DFT results

When Zr2CN (space group I41/amd) (spin-orbit: if heavy) is calculated with phonons alone in r2SCAN, at 300 K, the phonon-limited resistivity at 300 K is 13.68 μΩ cm and the mean free path of electrons at 300 K in r2SCAN, with any correction for spin-orbit coupling is 9.4 nm. When CaCo₂ (space group Fd3̄m) is calculated with phonons alone in PBEsol, with the spins held in order, at 300 K, the phonon-limited resistivity at 300 K is 36.17 μΩ cm and the phonon-limited mean free path of electrons at 300 K is 7.2 nm. We ran phonons alone in PBEsol, with the spins held in order, at 300 K on Fe₂PdPt (space group P4/mmm) and found that its phonon-limited resistivity at 300 K is 3.33 μΩ cm and its phonon-limited mean free path of electrons at 300 K is 46.8 nm. When Sc4GeAs3 (space group Cmmm) (spin-orbit: if heavy) is calculated with phonons alone in r2SCAN, at 300 K, the phonon-limited resistivity at 300 K is 25.33 μΩ cm and the mean free path of electrons at 300 K in r2SCAN, with any correction for spin-orbit coupling is 13.2 nm. When PbSn₃As₄ (space group Cmmm) (spin-orbit: if heavy) is calculated with the Boltzmann equation for a metal (on r2SCAN's electron-phonon coupling, with PBEsol's spin-orbit correction), the phonon-limited resistivity at 300 K is 16.57 μΩ cm, the phonon-limited resistivity at 300 K along the best direction in r2SCAN, with any correction for spin-orbit coupling is 16.24 μΩ cm, the ratio of the highest to the lowest resistivity by direction in r2SCAN, with any correction for spin-orbit coupling is 1.04, the mean free path of electrons at 300 K in r2SCAN, with any correction for spin-orbit coupling is 7.9 nm, the Drude lifetime of the electrons at 300 K in r2SCAN, with any correction for spin-orbit coupling is 6.4 fs and the resistivity at 300 K of a square wire 8 nm wide in r2SCAN, with any correction for spin-orbit coupling is 25.3 μΩ cm. We ran phonons alone in r2SCAN, at 300 K on MgNi₂Ge (space group Fm3̄m) (spin-orbit: if heavy) and found that its phonon-limited resistivity at 300 K is 14.82 μΩ cm and its mean free path of electrons at 300 K in r2SCAN, with any correction for spin-orbit coupling is 7.4 nm. We ran phonons alone in PBEsol, with the spins held in order, at 300 K on L12 Ni3Pt (space group Pm-3m) and found that its phonon-limited resistivity at 300 K is 3.70 μΩ cm and its phonon-limited mean free path of electrons at 300 K is 34.2 nm. When In2AsTe (space group R-3m) (spin-orbit: if heavy) is calculated with the Boltzmann equation for a metal (on r2SCAN's electron-phonon coupling, with PBEsol's spin-orbit correction), the phonon-limited resistivity at 300 K is 12.26 μΩ cm, the phonon-limited resistivity at 300 K along the best direction in r2SCAN, with any correction for spin-orbit coupling is 11.66 μΩ cm, the ratio of the highest to the lowest resistivity by direction in r2SCAN, with any correction for spin-orbit coupling is 1.17, the mean free path of electrons at 300 K in r2SCAN, with any correction for spin-orbit coupling is 16.0 nm, the Drude lifetime of the electrons at 300 K in r2SCAN, with any correction for spin-orbit coupling is 11.8 fs and the resistivity at 300 K of a square wire 8 nm wide in r2SCAN, with any correction for spin-orbit coupling is 35.2 μΩ cm. We ran phonons alone in PBEsol, with the spins held in order, at 300 K on Fe₅Co₇Si₄ (space group P4̄3m) and found that its phonon-limited resistivity at 300 K is 8.64 μΩ cm and its phonon-limited mean free path of electrons at 300 K is 14.8 nm. We ran phonons alone in PBEsol, with the spins held in order, at 300 K on Mn₄Ni₃As₄ (space group P4̄3m) and found that its phonon-limited resistivity at 300 K is 37.90 μΩ cm and its phonon-limited mean free path of electrons at 300 K is 4.3 nm. When BaCu2 (space group P6/mmm) (spin-orbit: if heavy) is calculated with phonons alone in r2SCAN, at 300 K, the phonon-limited resistivity at 300 K is 16.56 μΩ cm and the mean free path of electrons at 300 K in r2SCAN, with any correction for spin-orbit coupling is 12.5 nm. When FeCoNi4 (space group C2/m) is calculated with phonons alone in PBEsol, with the spins held in order, at 300 K, the phonon-limited resistivity at 300 K is 2.14 μΩ cm and the phonon-limited mean free path of electrons at 300 K is 70.3 nm.